We ran DFT (r2SCAN) on Ba3CaSb2O9 (P-3m1, #164) and found that its electron band mass is 0.33 m₀.
We ran r2SCAN+U+rVV10 shifted to the HSE06 gap on RbTiSn2Cl8 (P-1, #2) and found that its refractive index at 589 nm in a direction 41° from the b axis is 1.95, its 589 nm refractive index for polarization 32° off the c-axis is 2.02 and its refractive index at 589 nm in a direction 44° from the a axis is 2.07.
When Bi2TeO6 (P21/c, #14) is calculated with DFT (r2SCAN), the number of electrons in occupied 6s states per Bi atom is 1.8, the normalized first moment of the occupied Bi 6s projected density of states about the VBM is -7.74 eV, the number of electrons in occupied 6p states per Bi atom is 1.3, the normalized first moment of the occupied Bi 6p projected density of states about the VBM is -3.02 eV, the number of electrons in occupied 5s states per Te atom is 0.7 and the normalized first moment of the occupied Te 5s projected density of states about the VBM is -9.08 eV.
When NaMnPdO4 (Imma, #74) is calculated with r2SCAN+U, the largest spin magnetic moment in an atom-centered sphere is 3.41 μB, the average spin splitting within 1 eV below the valence band maximum is 0.123 eV, the mean spin-splitting energy over the first 1 eV of the unoccupied bands is 0.055 eV and the energy by which the best altermagnetic configuration is favored over the best non-altermagnetic one is 0.0 meV per magnetic atom.
When SrOsO3 (C2/m, #12) is calculated with DFT (r2SCAN), the average partial charge on strontium by Bader partitioning is 1.67 e, the average partial charge on osmium by Bader partitioning is 1.73 e and the average partial charge on oxygen by Bader partitioning is -1.13 e.
We ran DFT (r2SCAN) on CsPtHCl6 (P1, #1) and found that its r2SCAN band gap without spin-orbit coupling is 1.72 eV.
When CuCdPu2O8 (Cmmm) is calculated with r2SCAN+U, the atomic volume is 13.0 A^3/atom.
We ran DFT (r2SCAN) on La5Cu4P4O4Cl2 (I4/mmm, #139) and found that its Bader volume averaged over La sites is 19.3 Å³, its Bader volume averaged over Cu sites is 13.0 Å³, its Bader volume averaged over P sites is 20.9 Å³, its Bader volume averaged over O sites is 13.0 Å³ and its Bader volume averaged over Cl sites is 26.7 Å³.
We ran DFT (r2SCAN) on Ga3Sn4 (C2/m, #12) and found that its C44 is 34.8 GPa, its C55 is 34.2 GPa, its C66 is 23.3 GPa, its C15 is -19.0 GPa, its C25 is 20.5 GPa and its C35 is 0.7 GPa.
When BaMgGa4 (P6/mmm, #191) is calculated with DFT (r2SCAN), the atomic volume is 22.9 A^3/atom.
We ran DFT (r2SCAN) on Pd4GaBi5 (C2/m, #12) and found that its ΔH_f is -0.24 eV per atom.
We ran DFT (r2SCAN) on Sc2Pd5Au5 (C2/m) and found that its plasma frequency ω_p is 4.09 eV, its rms electron group velocity at E_F is 5.93 ×10⁵ m/s, its ρ_0λ product is 19.2 ×10⁻¹⁶ Ω m², its smallest principal plasma frequency is 3.50 eV, its largest principal value of ω_p is 4.36 eV and its ρλ along the most favorable axis is 16.9 ×10⁻¹⁶ Ω m².
When Zr5S8 (R-3m, #166) is calculated with DFT (r2SCAN), the DOS at E_F is 0.36 per eV per atom.
When Ni2Pd9Zn (P4/mmm, #123) is calculated with DFT (r2SCAN), the nearest-neighbour Ni–Pd distance is 2.70 Å, the distance between nearest palladium atoms is 2.70 Å and the nearest-neighbour Pd–Zn distance is 2.72 Å.
We ran r2SCAN+rVV10 on Au3In2Bi2 (C2/m) and found that its energy width ΔE of the hyperbolic window is 0.00 eV and its average interband ε₂ between 800 and 2500 nm is 72.
When SrMoSbO6 (P-31c, #163) is calculated with hybrid DFT (HSE06), the computed E_g is 1.91 eV.
We ran DFT (r2SCAN) on CrPd12Cu6 (R-3, #148) and found that its nearest-neighbour Pd–Cu distance is 2.65 Å, its distance between nearest palladium atoms is 2.66 Å and its nearest-neighbour Cr–Pd distance is 2.72 Å.
We ran DFT (r2SCAN) on WNiPt (Imm2) and found that its average interband ε₂ between 800 and 2500 nm is 34.
When C16H32Co3N6O16S2 (P-1, #2) is calculated with r2SCAN+rVV10, the number of electrons in occupied 2p states per C atom is 2.5, the normalized first moment of the occupied C 2p projected density of states about the VBM is -6.34 eV, the number of electrons in occupied 2p states per O atom is 4.8, the normalized first moment of the occupied O 2p projected density of states about the VBM is -4.66 eV, the number of electrons in occupied 3p states per S atom is 1.2 and the normalized first moment of the occupied S 3p projected density of states about the VBM is -7.59 eV.
When Rh2TiGa (I4/mmm, #139) is calculated with DFT (r2SCAN), the G-modulus is 98.0 GPa, the elastic modulus is 256 GPa, the Poisson ratio (ν) is 0.30, the mass density is 9.57 g/cm^3, the bulk modulus is 218 GPa and the elastic anisotropy index Aᵁ is 0.42.
When La2NiAu (Pmn21, #31) is calculated with DFT (r2SCAN), the ε″ (interband, 3 eV) is 11 and the ε″ (interband, 5 eV) is 5.2.
When Ca2Pt3AgSi4 (P-4m2, #115) is calculated with DFT (r2SCAN), the real part of the dielectric function at 633 nm is -9.9 and the imaginary part of the dielectric function at 633 nm is 11.
We ran DFT (r2SCAN) on CaMgPtIn (Amm2, #38) and found that its bare conduction-electron plasma energy E_p is 4.02 eV, its minimum principal-axis bare plasma energy ħω_p,min is 3.20 eV, its lowest plasmon frequency is 11.20 eV, its LSPR quality factor −ε′/ε″ (λ = 633 nm) is 0.46, its solar-weighted absorptance of an optically thick sample is 37 % and its luminous transmittance T_lum for a 10 nm thin film is 36 %.
We ran DFT (r2SCAN) on ScTi9N9 (P-1, #2) and found that its orbital-resolved DOS at E_F for Sc 3d (eV⁻¹ per Sc atom) is 0.22, its orbital-resolved DOS at E_F for Ti 3d (eV⁻¹ per Ti atom) is 0.70 and its orbital-resolved DOS at E_F for N 2p (eV⁻¹ per N atom) is 0.090.